C vacancy near the interface of nitridated SiO2 with the polar faces of 4H-SiC, 1.3 Å into the 4H-SiC from interface 1, the Si face, (0001), of 4H-SiC against nitrided SiO2, at a site bonded to 4 Si by HSE06 hybrid DFT (remark: one site in one model) => net spin moment (charge state -2) 0.00 μB, shortest distance across the vacancy, Si-Si (charge state -2) 2.36 Å
wurtzite-type ZnO(0001) capacitor with Ti-terminated TiC(111) electrodes at zero bias, 8 cation planes across the film, misfit taken up by straining the rock-salt TiC, single-domain configuration by r²SCAN+rVV10 (remark: this method missed its lab check; the electrode is strained by up to 5.7%; an interface reacted; sensitive to the k-mesh; a band edge is near the Fermi level in r2SCAN+rVV10, so carriers may spill into the film; includes any change in the interface's bonding) => change in the electron barrier on polarization switching (pointing away from the electrode minus toward it) -1.63 eV, effective screening length -0.077 Å
gaseous SnMe3(O2CH), name: (formato)trimethyltin by G0W0@ωB97X-D3(BJ)//ωB97X-D3(BJ) => binding energy of occupied level 1 (counted from the highest, with levels of like energy grouped) 10.4 eV
monoclinic O2Zr in P21/c, pair made of oxygen-site fluorine and oxygen-site nitrogen, charge -1, spin 1/2, on the O site with 4 Zr at a mean 2.21 Å and the O site with 3 Zr at a mean 2.09 Å, about C1 symmetry, nucleus: Zr with 6 O at 2.10 to 2.30 Å and 1 F at 2.18 Å, with the most spin by PBEsol on HSE06 geometries (remark: hardly checked against measurements for such a metal; the orbital term is left out, and may be large; the isotropic part lacks core polarization) => axial ⁹¹Zr hyperfine coupling b (A∥ = a + 2b) -8.58 MHz
sphalerite (SZn), zinc-site copper, total spin moment of 1 μB in the 0 charge state and 0 μB in the -1 charge state by DD-r²SCAN (remark: such values missed their lab check) => emission width at 0 K (electron capture at charge 0) 0.20 eV
the reaction CH3OH* → CH3O* + H* on Ru(10-15) precovered with 1.2 dmpd per nm², 1.69 nm² cell, dmpd: 2,4-dimethylpentadienyl by r²SCAN+rVV10//rev-vdW-DF2 (remark: the same calculation in rev-vdW-DF2 missed its lab check on clean surfaces' barriers; the clean surface's cell may differ in width) => energy of the transition state less that on the clean surface, both relative to the gas 0.10 eV
a-InZnO (In:Zn = 2:1), Zn atom (bonded to 4 O; 3.10 Å from the defect) at two interstitial H from a split H2 (charge 0; as one H on metal and a hydroxyl; the metals nearest to either H are Zn at 1.6 Å, Zn at 1.7 Å, In at 2.6 Å, Zn at 2.6 Å and In at 2.6 Å) by r2SCAN meta-GGA (remark: such values missed their lab check; a learned potential made the glass; the sign means little, as η is near 1) => quadrupole coupling C_Q of ⁶⁷Zn -10.4 MHz, field-gradient asymmetry η 0.92
gas-phase dissociative electron attachment e⁻ + CrCp(NH2) → CrCp⁻ + NH2 by ωB97M-V//ωB97X-D3(BJ) (remark: not checked against measurements) => thermochemical threshold energy at 0 K 2.89 eV
rock-salt PbS, arsenic interstitial defect by r²SCAN+rVV10 (remark: the guest may have taken a host atom's site) => Bader charge of the As atom (defect charge +3) 0.78 e
tetragonal O3SrTi in I4/mcm, vacancy on the titanium sublattice, spin-polarized, total moment 1 μB at charge state -1 and 0 μB at charge state -2, not the lowest-energy structure but a metastable one at charge state -1 by HSE06 hybrid DFT (remark: one charge is never the lowest (negative U); depends on the cell's size; may include a distortion of the host itself; such energies were too low in their lab check) => vertical emission energy if radiative (electron capture at charge -1) 1.13 eV, vertical photoionization energy (hole release from charge -1) 2.22 eV
a single Ti adatom on Au(111) under 1.5% of biaxial tension by r²SCAN+rVV10 => distance to the nearest Au atom (at its lowest site) 2.54 Å, height above the clean surface's outermost atom (at its lowest site) 1.60 Å, Bader charge (at its lowest site) 1.28 e, magnitude of its Hirshfeld spin moment (at its lowest site) 1.69 μB, energy in the hcp hollow less that in the fcc hollow -0.033 eV
Hdmap adsorbed on Al-terminated NiAl(100), Hdmap: 1-dimethylamino-2-propanol by detailed balance with unit sticking on rev-vdW-DF2 (remark: this method missed its lab check on binding energies) => log10 of the desorption rate constant in s⁻¹ (200 °C) 2.2, log10 of the desorption rate constant in s⁻¹ (300 °C) 5.0, log10 of the desorption rate constant in s⁻¹ (400 °C) 7.0
Ti_W in free-standing monolayer 2H-WSe2 under 2% biaxial tensile strain by r²SCAN+rVV10 (remark: not checked against measurements) => formation energy when neutral (from hcp Ti and bcc W) -1.12 eV
a-GaZnO (Ga:Zn = 1:2), Ga atom (bonded to 4 O; 3.90 Å from the defect) at interstitial H (charge -1; as a hydroxyl; nearest metals Ga at 2.3 Å, Ga at 2.5 Å, Ga at 2.5 Å, Zn at 3.0 Å and Zn at 3.5 Å) by LAK on r²SCAN geometries (remark: such values missed their lab check; a learned potential made the glass; metals trap two of the electrons, and in HSE06 such forms are almost never as stable as charge +1) => quadrupole coupling C_Q of ⁷¹Ga 11.3 MHz
MgZn7Se8 in F-43m, Ti on Zn's site, an ordered alloy, on the 4b site with 4 Se neighbours at a mean 2.47 Å by r²SCAN with HSE06 band edges (remark: a further charge may be stable; this method missed its lab check) => highest stable charge 2 e, lowest stable charge 0.00 e
amorphous indium gallium zinc oxide with an atomic ratio of In:Ga:Zn = 2:3:1, Zn atom (bonded to 5 O at 1.92 to 2.17 Å), defect-free quenched configuration #5 by LAK on r²SCAN geometries (remark: such values missed their lab check; a learned potential made the glass) => quadrupole coupling C_Q of ⁶⁷Zn -10.8 MHz
isolated slab with 6 metal-atom layers built from bulk ferroelectric Pca21 HfO2 in the (100) orientation, polarization axis c, 1×2 in-plane supercell, no surface passivation, 2 Hf replaced by Lu plus 1 O vacancy per 51 Å², substitution one cation layer below the outermost by LDA on r²SCAN+rVV10 geometries (remark: not checked against measurements) => solution energy (taking up bixbyite Lu2O3 and giving off monoclinic HfO2) 0.311 eV per Lu, change on doping in the vacuum-level step (face near the dopants minus far face) -0.38 eV
gas-phase oxidative addition Ru(chd)(CO)2 + H2S → RuH(chd)(SH)(CO)2, chd: 1,3-cyclohexadiene by transition-state theory with Eckart tunneling on PW6B95-D3(BJ)//ωB97X-D3(BJ) (remark: the same calculation in ωB97M-V missed its lab check on rates; overstated, as the saddle lies below the reactants; may be far slower at low pressure) => log10 of the rate constant in cm³ molecule⁻¹ s⁻¹ (100 °C, high-pressure limit) -11.6, log10 of the rate constant in cm³ molecule⁻¹ s⁻¹ (200 °C, high-pressure limit) -12.1, log10 of the rate constant in cm³ molecule⁻¹ s⁻¹ (300 °C, high-pressure limit) -12.4, log10 of the rate constant in cm³ molecule⁻¹ s⁻¹ (400 °C, high-pressure limit) -12.6
Cu_Co at the Σ9 (221)[1-10] STGB in fluorite-structured CoSi2, 1.27 nm² per solute atom by RPBE (remark: not checked against measurements) => segregation energy from a substitutional site in bulk CoSi2 (negative if bound) (most stable site) -0.07 eV
the aqueous cleavage of the Si-Si bond of SiH(SiH3)F-SiH3 (a cluster model of silicon) by acid hydrolysis with H3O⁺, 3 further explicit waters, etchant at 1 mol/L, associative path by ωB97M-V/SMD//B3LYP-D4 (remark: this method missed its lab check; probably too high, as the hydronium must stay beside the bond) => Gibbs energy barrier at 25 °C (largest rise from the reactants or any minimum reached first) 157.8 kJ/mol, log10 of the Eyring rate per bond in s⁻¹ (25 °C, 1 mol/L of etchant) -14.8, log10 of the second-order Eyring rate constant per bond in L mol⁻¹ s⁻¹ (25 °C, dilute limit) -14.8
cubic BAs in F-43m, C on As's site, charge -1, Td symmetry by r2SCAN meta-GGA => mean distance from C to 4 B neighbours (for the defect's C, 64-site cell, one k-point) 1.730 Å, net spin moment 0 μB
Ga substituting for Si near the a-SiO2/a-InGaZnO4 interface, at a depth of 1.0 Å in amorphous SiO2 from interface 2, 4-fold coordinated by O by TASK (remark: one site in one model; involves a charge at which the stack's own anions bond to each other; the same calculation in HSE06 missed its lab check) => transition level above valence band of amorphous InGaZnO4 (+1/-1) 0.01 eV
bimolecular gas-phase exchange Sn(CH3)Cl3 + Al(CH3)3 → Sn(CH3)2Cl2 + Al(CH3)2Cl by ωB97X-D3(BJ) => Sn-Cl distance (reacting bond in the first reactant) 2.30 Å, Sn-Cl Mayer bond order (reacting bond in the first reactant) 1.00, Hirshfeld charge on the Sn in the first reactant 0.56 e, Al-C distance (reacting bond in the second reactant) 1.96 Å, Al-C Mayer bond order (reacting bond in the second reactant) 1.05, Hirshfeld charge on the Al in the second reactant 0.59 e
amorphous Ga2O3, O atom (of those within 4 Å) whose 1s level changes most at an O vacancy (charge 0) by LAK with a full core hole on r²SCAN geometries (remark: such values missed their lab check; a learned potential made the glass; some sites include a lasting rearrangement of the glass) => centroid of the O K-edge absorption (over 528 to 548 eV, with 1 eV broadening, calibrated to ZnO's measured peak, mean over 33 sites) 538.76 eV, centroid of the O K-edge absorption (over 528 to 548 eV, with 1 eV broadening, calibrated to ZnO's measured peak, lowest of 33 sites) 538.23 eV, centroid of the O K-edge absorption (over 528 to 548 eV, with 1 eV broadening, calibrated to ZnO's measured peak, highest of 33 sites) 539.22 eV, scatter (1σ) of the centroid of the O K-edge absorption (over 33 sites) 0.27 eV, centroid of the O K-edge absorption (over 528 to 548 eV, with 1 eV broadening, calibrated to ZnO's measured peak, mean over the 28 sites where it's bonded to 3 Ga) 538.78 eV